* NaTlGa2Cl8 (space group R-3): HSE06 calculated least direct gap 6.26 eV, calculated band gap with spin-orbit coupling 5.92 eV, calculated least direct gap with spin-orbit coupling 5.98 eV